Simulation summary

crystal; symmetry; system; functional; remark; result
short-circuited metal-insulator-metal stack (metal: Rh(111), insulator: wurtzite Al0.67Sc0.33N(0001)); -; 8 cation layers thick, ordered alloy with minority cations in zigzag chains, fcc Rh strained to match the film, abrupt interfaces, single domain; PBEsol on r2SCAN+rVV10 geometries; not checked against measurements; E⊥ in the film (normal to the film plane, negative if opposing P) 0.5 MV/cm
β-Ga2O3; C2/m; interstitial Li, charge +1, atom: Li with 4 O at 1.75 to 2.24 Å and 4 Ga at 2.30 to 2.61 Å, part of the defect; PBEsol ΔSCF on r2SCAN geometries; such values missed their lab check, which had only other elements; Li 1s XPS chemical shift vs. Li on the Ga site (q = -2) 2.07 eV
gaseous TaF2Cl2; -; name: dichlorodifluorotantalum; ωB97X-D3(BJ); -; "distance between the central Ta atom and a coordinating F atom 1.866 Å; distance between the central Ta atom and a coordinating Cl atom 2.284 Å; angle subtended at Ta by two Cl atoms 127 degrees; Cl–Ta–F angle 100 degrees; angle subtended at Ta by two F atoms 135 degrees"
pair of neutral Be and I atoms in vacuum; -; lowest electronic state found, classical scattering, repulsive part of the potential, vs. center-of-mass energy; scalar-relativistic Hartree-Fock; not checked against measurements; "cross section for momentum transfer at an energy of 100 eV 2.76 Å²; cross section for momentum transfer at an energy of 300 eV 1.44 Å²; cross section for momentum transfer at an energy of 1000 eV 0.629 Å²"
Sr-doped polar orthorhombic Hf0.5Zr0.5O2 (Pca2₁) with Sr on 3.12% of cation sites and charge-compensating vacancies on 1.56% of O sites; -; (111) thin film under +2% biaxial strain, one quasirandom Zr16Hf15SrO63 supercell; r2SCAN+rVV10; -; "effective CN of Sr 6.3; mean bond distance of Sr to its bonded neighbours 2.456 Å; effective CN of Hf 6.6; mean bond distance of Hf to its bonded neighbours 2.138 Å; effective CN of Zr 6.5; mean bond distance of Zr to its bonded neighbours 2.150 Å"
orthorhombic RhSi (rhodium silicide); Pnma; off-center B on Rh's site; RPBE + defect scattering theory; "not checked against measurements; only the initial slope, as a whole at.% may add far less"; average residual resistivity per at.% over crystal directions, dilute limit 167 μΩ cm per at.%
hexagonal TaSi2 (tantalum disilicide); P6222; off-center H on Si's site; RPBE + defect scattering theory; "not checked against measurements; another form has nearly the same energy"; average residual resistivity per at.% over crystal directions, dilute limit 34.1 μΩ cm per at.%
amorphous InGaZnO_x (In/Ga/Zn molar ratio 4/2/3); -; O atom (of those within 4 Å) whose 1s level changes most at interstitial H (charge -1); r2SCAN ΔSCF; "not checked against measurements; a learned potential made the glass; some sites include a lasting rearrangement of the glass; most sites probably have a lower form"; 1-sigma scatter of the oxygen 1s core-electron binding energy shift (ΔCEBE) across 23 sites 0.41 eV